Relaxed structures from a DFT study of these cases:
- an In dangling bond (backed by two P and one O) with Mg in place of the In near the interface of Al2O3 on In-terminated InP(001)
- an In dangling bond (backed by two P and one O) near the interface of Al2O3 on In-terminated InP(001)

They can include metastable forms and reference structures, such as a clean host or a free molecule. Learned potentials proposed many of the starting structures, and made any amorphous part.

A periodic cell (Al58HIn55MgO98P48), relaxed in r2SCAN:
261
Lattice="11.8136 0 0 0 11.8136 0 0.3338 0.4991 31.6408" pbc="T T T"
In 6.455 5.74 0.002
In 0.524 0.135 0.086
In 8.982 3.062 0.141
O 7.911 10.851 0.117
In 2.767 3.333 0.233
In 11.495 6.311 0.164
In 6.08 0.032 0.451
In 8.941 9.239 0.938
In 2.949 9.081 1.002
P 4.528 4.773 1.551
P 7.42 1.787 1.704
P 10.286 4.653 1.692
P 1.557 1.728 1.823
P 1.358 7.411 1.841
P 7.32 7.497 1.773
P 10.662 10.792 1.873
P 4.554 10.638 2.049
In 5.902 3.287 3.15
In 8.975 0.32 3.214
In 11.825 3.207 3.189
In 3.065 6.079 3.228
In 8.85 6.096 3.262
In 0.06 9.113 3.327
In 2.98 0.338 3.398
In 5.981 8.994 3.385
P 4.55 1.787 4.749
P 1.549 4.625 4.692
P 7.386 4.646 4.75
P 10.368 7.585 4.719
P 7.512 10.577 4.688
P 10.378 1.786 4.757
P 4.423 7.587 4.792
P 1.56 10.566 4.804
In 6.009 0.23 6.183
In 11.848 0.255 6.21
In 3.009 3.192 6.229
In 8.889 3.209 6.246
In 0.079 6.126 6.179
In 5.946 6.131 6.247
In 8.933 9.091 6.212
In 3.011 9.104 6.291
P 1.533 1.709 7.694
P 7.449 1.693 7.71
P 4.471 4.659 7.716
P 10.404 4.679 7.687
P 1.518 7.603 7.706
P 7.436 7.631 7.687
P 4.522 10.592 7.698
P 10.393 10.571 7.69
In 3.018 0.238 9.176
In 8.928 0.219 9.195
In 5.965 3.181 9.173
In 11.864 3.183 9.177
In 2.998 6.133 9.187
In 8.929 6.162 9.164
In 5.971 9.101 9.19
In 11.851 9.087 9.176
P 7.461 4.665 10.624
P 4.508 7.584 10.649
P 1.511 10.576 10.632
P 4.489 1.72 10.652
P 10.408 1.696 10.664
P 1.502 4.683 10.659
P 10.392 7.615 10.672
P 7.451 10.557 10.676
In 6.008 0.28 12.131
In 2.997 3.207 12.103
In 8.934 3.204 12.12
In 6.006 6.119 12.144
In 2.967 9.048 12.055
In 11.865 0.211 12.177
In 11.833 6.122 12.183
In 8.913 9.071 12.168
P 4.472 10.534 13.45
P 1.511 1.78 13.588
P 7.482 1.761 13.614
P 4.506 4.636 13.596
P 1.511 7.631 13.615
P 10.397 4.612 13.676
P 7.528 7.509 13.67
P 10.336 10.573 13.652
In 6 9.129 14.897
In 3.027 12.038 14.884
In 3.005 6.112 15.021
In 6.001 3.211 15.123
In 11.763 9.025 15.111
In 9.029 0.411 15.177
In 11.791 3.09 15.231
In 8.952 5.983 15.279
P 1.354 10.788 16.348
P 4.68 1.405 16.443
P 4.548 7.651 16.399
P 7.35 10.68 16.37
P 1.603 4.658 16.556
P 10.229 1.902 16.833
P 7.419 4.517 16.844
P 10.54 7.402 16.753
In 2.928 9.198 17.401
In 8.835 9.043 17.52
In 3.054 2.863 17.594
In 6.226 6.463 17.869
In 11.97 0.545 18.075
O 1.501 7.984 18.345
In 6.058 11.83 18.343
In 0.607 6.136 18.432
O 7.277 8.066 18.575
O 1.513 2.005 18.745
Mg 6.617 2.966 18.852
O 4.586 3.378 19.041
O 7.563 1.259 19.101
O 2.652 10.19 19.297
O 8.579 10.192 19.332
O 3.222 5.979 19.653
Al 1.292 9.037 19.721
O 4.362 0.696 19.784
O 5.581 10.167 19.787
O 0.62 4.558 19.897
O 5.979 5.819 19.928
Al 7.113 9.231 19.892
Al 4.482 4.863 19.989
O 11.385 9.32 19.971
O 11.508 11.756 20.05
Al 1.074 2.883 20.189
Al 10.064 10.619 20.275
Al 3.947 10.863 20.307
O 11.729 6.941 20.63
Al 4.358 2.258 20.753
Al 7.921 1.376 20.863
O 6.309 2.504 20.853
O 11.384 2.422 21.004
Al 2.989 6.812 21.144
O 2.24 8.365 21.084
O 2.539 2.868 21.177
O 9.461 0.412 21.287
Al 0.383 5.473 21.377
O 7.112 8.196 21.37
O 4.568 4.031 21.544
Al 6.133 6.686 21.504
Al 10.942 8.323 21.481
O 9.529 9.529 21.586
Al 11.362 0.731 21.717
O 8.564 3.036 21.659
O 3.181 10.671 21.995
Al 10.268 3.222 22.142
Al 6.835 3.665 22.126
O 2.036 5.631 22.133
O 4.472 6.873 22.106
O 7.195 12.019 22.078
O 4.301 1.218 22.335
O 10.87 4.87 22.39
O 1.205 0.884 22.538
O 6.879 5.423 22.528
Al 2.997 4.057 22.561
O 9.824 7.372 22.616
Al 2.129 9.269 22.622
Al 8.43 8.551 22.653
O 0.305 9.057 22.661
Al 5.89 0.958 22.949
Al 8.926 11.512 22.968
Al 2.839 12.168 22.959
O 10.812 11.456 23.16
O 10.94 2.318 23.491
O 6.491 2.598 23.496
Al 10.188 6.007 23.636
O 1.563 3.695 23.746
O 2.851 8.089 23.766
O 8.47 9.991 23.818
Al 0.964 2.017 23.943
O 4.09 4.715 23.865
Al 3.768 6.533 23.959
O 7.573 7.7 24.007
Al 11.731 10.219 23.963
O 8.786 1.094 24.132
Al 7.138 6.022 24.244
O 1.74 10.309 24.236
O 8.862 5.185 24.434
O 2.779 1.202 24.527
O 6.129 0.403 24.642
O 11.66 6.341 24.587
Al 7.306 1.728 24.801
Al 1.127 5.083 24.85
O 5.285 6.833 24.819
Al 10.241 1.636 25.111
Al 2.354 8.945 25.239
Al 8.133 8.959 25.266
O 12.028 1.384 25.409
Al 4.972 4.506 25.374
O 6.712 4.72 25.378
O 2.558 5.946 25.367
O 10.939 9.566 25.393
O 6.319 9.553 25.567
O 9.4 7.591 25.748
Al 8.458 4.133 25.896
Al 11.315 7.755 25.863
O 10.156 3.318 25.989
Al 5.37 8.148 26.03
Al 3.655 1.359 26.067
O 4.581 2.921 26.124
Al 6.061 11.206 26.122
O 7.776 2.497 26.242
O 3.689 8.716 26.349
O 1.001 4.26 26.435
O 1.193 8.305 26.375
O 9.681 0.468 26.49
O 4.536 11.787 26.76
O 8.54 9.735 26.874
Al 10.228 10.518 26.877
Al 0.722 0.954 27
O 4.46 5.302 26.983
Al 2.577 5.072 27.13
Al 11.38 3.582 27.245
O 11.053 6.523 27.191
Al 9.288 6.647 27.232
O 6.523 7.438 27.223
O 12.027 11.156 27.236
O 2.361 1.417 27.308
O 8.589 5.058 27.429
O 6.91 12.087 27.439
Al 8.393 1.296 27.611
Al 2.562 8.069 27.744
Al 4.781 3.627 27.888
O 11.512 1.981 28.04
O 1.889 6.41 28.096
Al 7.622 8.868 28.239
Al 5.519 6.319 28.255
O 3.038 3.777 28.353
O 10.771 9.425 28.41
O 4.119 7.523 28.538
O 4.86 2.06 28.629
O 6.116 4.624 28.639
Al 12.049 6.13 28.557
O 8.806 7.484 28.648
O 6.035 9.684 28.573
Al 5.357 12.152 28.561
O 8.513 2.691 28.76
O 11.651 4.424 28.82
O 1.976 9.508 28.849
Al 0.382 10.348 28.77
Al 3.039 1.912 28.944
Al 7.846 4.27 28.911
O 9.207 12.143 29.05
O 3.657 11.939 29.348
Al 10.672 1.211 29.432
Al 5.144 8.552 29.55
Al 9.974 8.407 29.674
O 8.433 9.555 29.742
O 11.439 7.115 29.801
O 6.11 7.103 29.909
O 11.796 11.696 29.901
Al 2.995 10.491 29.974
Al 8.041 11.224 30.008
O 6.428 12.009 30.037
O 1.717 2.149 30.143
Al 0.558 3.499 30.185
O 8.109 4.855 30.608
O 10.902 2.486 30.725
O 4.157 9.367 30.705
H 4.266 3.037 30.843
O 1.275 4.753 31.191
O 10.355 8.463 31.42
O 2.101 10.822 31.44

A periodic cell (Al58HIn55MgO98P48), relaxed in r2SCAN:
261
Lattice="11.8136 0 0 0 11.8136 0 0.3338 0.4991 31.6408" pbc="T T T"
In 6.457 5.726 -0.001
In 0.511 0.142 0.071
In 8.988 3.059 0.141
O 7.9 10.859 0.104
In 2.763 3.319 0.218
In 11.501 6.309 0.162
In 6.072 0.048 0.423
In 8.933 9.244 0.912
In 2.943 9.094 1.004
P 4.525 4.765 1.544
P 7.418 1.787 1.699
P 10.292 4.654 1.691
P 1.553 1.726 1.819
P 1.361 7.415 1.841
P 7.322 7.498 1.763
P 10.655 10.793 1.863
P 4.56 10.649 2.038
In 5.905 3.291 3.141
In 8.976 0.322 3.204
In 11.833 3.211 3.184
In 3.073 6.083 3.217
In 8.856 6.104 3.25
In 0.059 9.12 3.315
In 2.986 0.345 3.386
In 5.988 9.002 3.369
P 4.555 1.792 4.744
P 10.382 1.789 4.75
P 1.558 4.631 4.688
P 7.394 4.652 4.74
P 10.374 7.591 4.714
P 7.517 10.582 4.684
P 4.434 7.593 4.782
P 1.566 10.57 4.794
In 6.019 0.24 6.173
In 11.859 0.264 6.197
In 3.021 3.201 6.221
In 8.9 3.219 6.233
In 0.09 6.137 6.168
In 5.96 6.14 6.234
In 8.944 9.101 6.203
In 3.022 9.112 6.276
P 1.547 1.717 7.686
P 7.457 1.709 7.702
P 4.488 4.669 7.708
P 10.418 4.686 7.678
P 1.532 7.613 7.697
P 7.45 7.639 7.682
P 4.534 10.601 7.69
P 10.407 10.581 7.683
In 3.034 0.249 9.165
In 8.942 0.236 9.175
In 5.979 3.196 9.17
In 11.885 3.197 9.164
In 3.02 6.148 9.172
In 8.946 6.169 9.151
In 5.986 9.112 9.178
In 11.872 9.102 9.163
P 1.534 4.69 10.648
P 7.472 4.687 10.625
P 4.52 7.603 10.642
P 1.533 10.587 10.629
P 4.505 1.728 10.65
P 10.424 1.711 10.65
P 10.418 7.621 10.657
P 7.467 10.577 10.658
In 6.019 0.282 12.124
In 3.022 3.219 12.104
In 8.956 3.221 12.1
In 6.019 6.151 12.141
In 2.992 9.067 12.061
In 8.933 9.084 12.129
In 11.888 0.233 12.156
In 11.882 6.145 12.161
P 4.493 10.546 13.468
P 1.526 1.789 13.588
P 7.499 1.778 13.596
P 4.53 4.657 13.598
P 10.42 4.65 13.64
P 1.544 7.644 13.626
P 7.526 7.581 13.65
P 10.383 10.555 13.619
In 3.061 0.253 14.896
In 3.037 6.127 15.041
In 6.019 9.173 14.959
In 8.985 0.311 15.086
In 6.01 3.219 15.118
In 11.796 9.033 15.128
In 11.848 3.182 15.182
In 8.981 6.074 15.194
P 4.668 1.47 16.442
P 4.625 7.601 16.44
P 1.44 10.752 16.364
P 7.312 10.765 16.455
P 1.602 4.689 16.572
P 10.426 1.691 16.703
P 7.519 4.585 16.726
P 10.525 7.451 16.749
In 2.987 9.135 17.451
In 8.832 9.109 17.546
In 3.045 2.902 17.642
Mg 8.513 2.608 18.015
In 6.321 6.429 17.952
In 0.316 0.418 18.175
O 1.497 7.965 18.349
In 0.556 6.147 18.444
In 5.987 12.082 18.454
O 7.297 8.102 18.599
O 1.499 2.016 18.778
O 7.697 1.321 19.151
O 4.409 3.305 19.153
O 2.636 10.156 19.31
O 8.589 10.234 19.36
O 3.279 5.963 19.668
Al 1.276 9.001 19.738
O 4.273 0.661 19.765
O 5.585 10.22 19.798
O 0.614 4.575 19.897
Al 7.109 9.284 19.913
Al 4.529 4.817 19.987
O 5.995 5.833 19.958
O 11.376 9.332 19.976
O 11.509 11.776 20.109
Al 1.071 2.902 20.227
Al 10.062 10.652 20.323
Al 3.928 10.83 20.333
O 11.704 6.943 20.626
Al 4.328 2.219 20.737
Al 7.894 1.388 20.941
O 11.345 2.459 20.982
O 6.194 2.167 21.124
Al 3.012 6.793 21.146
O 2.222 8.326 21.093
O 2.54 2.925 21.22
O 9.472 0.442 21.331
Al 0.378 5.481 21.389
O 7.103 8.228 21.382
Al 6.133 6.713 21.532
Al 10.92 8.328 21.49
O 8.488 3.067 21.613
O 4.694 4.011 21.578
O 9.524 9.54 21.608
Al 11.32 0.791 21.796
O 3.14 10.634 21.997
Al 10.2 3.242 22.125
Al 6.623 3.674 22.104
O 2.04 5.628 22.132
O 4.47 6.892 22.133
O 7.239 11.938 22.137
O 4.214 1.172 22.346
O 10.853 4.875 22.389
O 1.19 0.897 22.543
O 6.855 5.434 22.541
Al 3.004 4.059 22.588
O 9.809 7.374 22.621
Al 2.107 9.243 22.625
Al 8.419 8.561 22.675
O 0.289 9.053 22.671
Al 5.892 1.065 22.807
Al 8.892 11.51 23.007
Al 2.801 12.12 22.999
O 10.788 11.462 23.214
O 10.913 2.286 23.436
O 6.45 2.675 23.558
Al 10.177 6.01 23.643
O 1.549 3.708 23.763
O 2.825 8.088 23.787
O 4.087 4.727 23.871
O 8.486 9.976 23.858
Al 0.976 2.023 23.956
Al 3.756 6.546 23.978
O 7.556 7.696 24.018
Al 11.714 10.214 23.976
O 8.748 1.116 24.144
Al 7.148 6.011 24.243
O 1.73 10.324 24.236
O 8.858 5.18 24.436
O 2.726 1.211 24.546
O 6.072 0.434 24.581
O 11.653 6.343 24.589
Al 7.248 1.739 24.8
O 5.261 6.84 24.849
Al 1.116 5.087 24.869
Al 10.217 1.629 25.094
Al 8.119 8.948 25.288
Al 2.345 8.964 25.253
O 12.002 1.414 25.41
Al 4.973 4.522 25.384
O 6.71 4.752 25.416
O 2.551 5.94 25.384
O 10.938 9.553 25.409
O 6.309 9.562 25.575
O 9.39 7.579 25.754
Al 8.443 4.126 25.896
Al 11.308 7.753 25.871
O 10.142 3.313 25.973
Al 5.359 8.16 26.046
Al 6.029 11.237 26.049
Al 3.639 1.371 26.061
O 4.561 2.936 26.127
O 7.752 2.495 26.249
O 1.19 8.303 26.384
O 3.679 8.736 26.363
O 9.672 0.458 26.479
O 0.988 4.263 26.451
O 4.514 11.789 26.741
O 8.538 9.718 26.894
Al 10.216 10.513 26.882
Al 0.706 0.962 26.993
O 4.453 5.303 27.002
Al 2.573 5.069 27.143
Al 11.357 3.578 27.241
O 11.049 6.52 27.195
Al 9.283 6.637 27.239
O 6.519 7.448 27.237
O 12.02 11.16 27.234
O 2.346 1.422 27.309
O 8.599 5.042 27.437
O 6.889 12.077 27.399
Al 8.375 1.282 27.59
Al 2.554 8.068 27.749
Al 4.776 3.623 27.892
O 11.496 1.982 28.041
O 1.885 6.407 28.108
Al 5.516 6.313 28.258
Al 7.617 8.856 28.252
O 3.034 3.775 28.368
O 10.77 9.419 28.415
O 4.116 7.526 28.54
Al 5.35 12.137 28.532
O 4.853 2.05 28.618
O 6.119 4.614 28.641
Al 12.044 6.121 28.558
O 6.042 9.682 28.612
O 8.804 7.47 28.659
O 8.527 2.67 28.761
O 11.634 4.418 28.821
Al 0.374 10.354 28.769
Al 3.034 1.901 28.938
Al 7.849 4.25 28.909
O 1.964 9.507 28.855
O 9.191 12.118 29.027
O 3.653 11.928 29.337
Al 10.639 1.212 29.421
Al 5.137 8.545 29.562
Al 9.977 8.398 29.676
O 11.435 7.103 29.805
O 8.436 9.539 29.762
O 6.097 7.089 29.918
O 11.775 11.701 29.897
Al 2.988 10.487 29.973
Al 8.027 11.209 29.994
O 6.424 12.016 30.015
O 1.718 2.144 30.147
Al 0.552 3.491 30.175
O 8.108 4.839 30.609
O 10.897 2.477 30.726
O 4.143 9.36 30.713
H 4.28 3.008 30.859
O 1.272 4.742 31.187
O 10.366 8.46 31.424
O 2.096 10.831 31.439

A periodic cell (Al58HIn55MgO98P48), relaxed in HSE06:
261
Lattice="11.8136 0 0 0 11.8136 0 0.3338 0.4991 31.6408" pbc="T T T"
In 6.427 5.717 0.01
In 0.511 0.132 0.072
O 7.877 10.823 0.1
In 8.978 3.068 0.152
In 2.744 3.325 0.236
In 11.481 6.323 0.171
In 6.077 0.028 0.436
In 8.923 9.23 0.912
In 2.935 9.095 0.984
P 4.52 4.747 1.569
P 7.421 1.772 1.707
P 10.291 4.654 1.698
P 1.544 1.713 1.822
P 1.359 7.42 1.845
P 7.321 7.482 1.775
P 10.643 10.777 1.868
P 4.552 10.633 2.041
In 8.975 0.31 3.215
In 11.828 3.203 3.187
In 5.908 3.271 3.153
In 3.065 6.081 3.223
In 8.854 6.094 3.261
In 0.052 9.115 3.324
In 2.982 0.333 3.386
In 5.983 8.99 3.37
P 4.546 1.78 4.748
P 1.55 4.627 4.689
P 7.391 4.641 4.746
P 10.369 7.584 4.721
P 7.507 10.573 4.689
P 10.38 1.78 4.753
P 4.43 7.586 4.786
P 1.56 10.566 4.797
In 6.01 0.231 6.177
In 11.856 0.258 6.201
In 3.014 3.196 6.219
In 8.896 3.208 6.235
In 0.083 6.13 6.172
In 5.955 6.131 6.234
In 8.935 9.094 6.206
In 3.016 9.104 6.275
P 1.541 1.713 7.687
P 7.45 1.701 7.702
P 4.481 4.662 7.707
P 10.411 4.678 7.68
P 1.526 7.606 7.697
P 7.443 7.63 7.683
P 4.525 10.591 7.69
P 10.4 10.576 7.682
In 3.026 0.242 9.162
In 8.935 0.23 9.174
In 5.972 3.189 9.168
In 11.878 3.192 9.163
In 3.014 6.141 9.171
In 8.938 6.16 9.15
In 5.978 9.104 9.175
In 11.866 9.096 9.16
P 4.497 1.722 10.645
P 10.416 1.706 10.647
P 1.529 4.683 10.646
P 7.463 4.68 10.623
P 4.511 7.598 10.641
P 1.527 10.581 10.626
P 10.41 7.615 10.651
P 7.459 10.571 10.653
In 11.882 0.23 12.148
In 6.008 0.274 12.116
In 3.014 3.209 12.1
In 8.946 3.212 12.096
In 6.009 6.144 12.136
In 2.986 9.064 12.06
In 8.924 9.077 12.121
In 11.877 6.144 12.151
P 4.482 10.546 13.468
P 1.521 1.779 13.586
P 7.486 1.77 13.588
P 4.52 4.649 13.588
P 10.412 4.649 13.625
P 1.536 7.639 13.62
P 7.513 7.578 13.642
P 10.375 10.55 13.606
In 3.053 0.246 14.904
In 3.03 6.119 15.031
In 6.007 9.168 14.952
In 8.972 0.297 15.07
In 5.999 3.213 15.107
In 11.79 9.038 15.114
In 11.841 3.185 15.163
In 8.974 6.071 15.179
P 4.662 1.471 16.444
P 4.614 7.595 16.429
P 1.428 10.749 16.37
P 7.302 10.758 16.448
P 1.595 4.682 16.564
P 10.408 1.695 16.67
P 7.507 4.585 16.707
P 10.516 7.453 16.727
In 2.965 9.114 17.441
In 8.813 9.094 17.529
In 3.04 2.902 17.646
In 6.309 6.422 17.948
Mg 8.492 2.595 17.989
In 0.289 0.445 18.152
In 0.542 6.138 18.432
O 1.488 7.948 18.353
In 5.99 12.079 18.454
O 7.285 8.092 18.586
O 1.488 2.022 18.771
O 7.69 1.321 19.148
O 4.396 3.297 19.159
O 2.668 10.117 19.305
O 8.606 10.204 19.346
O 3.285 5.951 19.678
Al 1.292 8.984 19.744
O 4.282 0.65 19.764
O 5.608 10.226 19.799
O 0.607 4.571 19.89
O 5.991 5.821 19.949
Al 7.119 9.27 19.906
Al 4.527 4.804 19.998
O 11.405 9.334 20.001
O 11.489 11.779 20.073
Al 1.074 2.901 20.227
Al 10.07 10.633 20.318
Al 3.942 10.818 20.33
O 11.696 6.932 20.619
Al 4.332 2.209 20.74
Al 7.899 1.383 20.941
O 11.353 2.45 20.987
O 6.198 2.162 21.122
O 2.227 8.311 21.1
O 2.541 2.92 21.221
Al 3.013 6.778 21.153
O 9.474 0.426 21.325
Al 0.372 5.475 21.382
O 7.106 8.209 21.372
Al 6.135 6.696 21.524
Al 10.93 8.318 21.493
O 8.496 3.055 21.609
O 4.697 3.996 21.584
O 9.524 9.516 21.593
Al 11.323 0.775 21.778
O 3.138 10.63 21.989
Al 10.206 3.229 22.127
Al 6.628 3.66 22.104
O 2.033 5.616 22.13
O 4.475 6.878 22.131
O 7.25 11.942 22.141
O 4.224 1.158 22.345
O 10.852 4.866 22.387
O 1.189 0.89 22.538
O 6.861 5.421 22.534
Al 3 4.054 22.59
O 9.814 7.363 22.622
Al 2.111 9.237 22.624
Al 8.423 8.545 22.668
O 0.295 9.031 22.679
Al 5.901 1.059 22.809
Al 8.902 11.502 23.001
Al 2.802 12.118 22.993
O 10.799 11.441 23.187
O 10.914 2.284 23.444
O 6.467 2.66 23.554
Al 10.181 6.001 23.645
O 1.551 3.7 23.765
O 2.834 8.081 23.781
O 8.491 9.962 23.843
Al 0.968 2.016 23.949
O 4.085 4.728 23.869
Al 3.761 6.541 23.975
O 7.553 7.689 24.014
Al 11.719 10.202 23.969
O 8.768 1.096 24.148
Al 7.16 5.999 24.236
O 1.735 10.31 24.227
O 8.86 5.177 24.439
O 2.726 1.204 24.541
O 6.087 0.428 24.584
O 11.652 6.334 24.594
Al 7.268 1.724 24.79
Al 1.119 5.082 24.866
O 5.256 6.831 24.858
Al 10.216 1.638 25.108
Al 2.347 8.951 25.243
Al 8.122 8.946 25.28
O 12 1.417 25.41
Al 4.968 4.547 25.389
O 6.709 4.75 25.409
O 2.553 5.933 25.381
O 10.945 9.554 25.408
O 6.311 9.564 25.583
O 9.392 7.578 25.75
Al 8.442 4.126 25.903
Al 11.308 7.751 25.87
O 10.144 3.32 25.983
Al 5.36 8.158 26.049
Al 3.635 1.385 26.059
O 4.547 2.957 26.128
Al 6.032 11.241 26.059
O 7.765 2.489 26.232
O 1.192 8.301 26.374
O 3.679 8.738 26.354
O 9.675 0.464 26.494
O 0.983 4.274 26.451
O 4.523 11.815 26.742
O 8.545 9.719 26.882
Al 10.221 10.515 26.879
Al 0.7 0.972 26.994
O 4.447 5.316 27.009
Al 2.566 5.078 27.14
Al 11.36 3.588 27.245
O 11.046 6.532 27.203
Al 9.281 6.643 27.237
O 6.515 7.452 27.244
O 12.014 11.172 27.238
O 2.341 1.427 27.305
O 8.591 5.051 27.439
O 6.89 12.084 27.411
Al 8.376 1.292 27.594
Al 2.554 8.078 27.742
Al 4.761 3.638 27.889
O 11.495 1.992 28.045
O 1.884 6.419 28.106
Al 7.624 8.863 28.244
Al 5.509 6.322 28.263
O 3.022 3.784 28.361
O 10.777 9.428 28.415
O 4.114 7.541 28.532
Al 5.349 12.168 28.536
O 4.841 2.071 28.626
O 6.109 4.625 28.639
Al 12.045 6.131 28.561
O 6.059 9.68 28.625
O 8.508 2.685 28.748
O 8.805 7.478 28.657
O 11.642 4.427 28.822
O 1.963 9.524 28.845
Al 0.373 10.367 28.769
Al 3.024 1.916 28.933
Al 7.835 4.258 28.912
O 9.181 12.142 29.046
O 3.655 11.94 29.329
Al 10.639 1.222 29.424
Al 5.139 8.548 29.559
Al 9.977 8.406 29.67
O 8.448 9.55 29.742
O 11.441 7.107 29.815
O 6.07 7.081 29.936
O 11.768 11.709 29.903
Al 2.993 10.498 29.958
Al 8.012 11.211 29.985
O 6.416 12.032 30.026
O 1.704 2.141 30.141
Al 0.546 3.491 30.178
O 8.081 4.829 30.624
O 10.878 2.495 30.723
O 4.137 9.365 30.702
H 4.247 3.053 30.843
O 1.264 4.729 31.203
O 10.351 8.457 31.42
O 2.1 10.837 31.425
